Task: estimate the HSE06 result for K2Cd4MnO4(ClO4)(OH)8 (P21).
Answer: calculated electronic band gap 1.83 eV

Q: What does r2SCAN give for Mo3Y2N6 (#189)?
A: The calculated electronic band gap is 0.19 eV.

Task: estimate the G0W0 with spin-orbit coupling result for ZrPbS3 (#62).
Answer: calculated electronic band gap 2.26 eV

Task: estimate the r2SCAN result for Ag2Zn2O5 (#115).
Answer: calculated electronic band gap 0.00 eV

Q: What does r2SCAN+U give for K4Fe3AlO8 (Cc)?
A: The calculated electronic band gap is 3.17 eV.

Task: estimate the HSE06 result for AuCoO2 (#166).
Answer: calculated electronic band gap 1.42 eV

Q: What does r2SCAN give for NaAgF2 (R-3m)?
A: The calculated electronic band gap is 1.95 eV.

Task: estimate the r2SCAN+U result for NiAl3O8H4 (#4).
Answer: calculated electronic band gap 0.61 eV

In the lab, MgSe (zinc blende, F-43m) shows a band gap of 4.05 eV (300 K).
Task: estimate the HSE06 result for magnesium selenide (MgSe) (#220).
Answer: calculated electronic band gap 2.98 eV

Task: estimate the r2SCAN+U result for HfMoO4 (Pc).
Answer: calculated electronic band gap 2.75 eV

Q: What does r2SCAN give for HfZn4N4 (#199)?
A: The calculated electronic band gap is 1.10 eV.

Q: What does r2SCAN give for Cu3Si3B2 (P1)?
A: The calculated electronic band gap is 0.00 eV.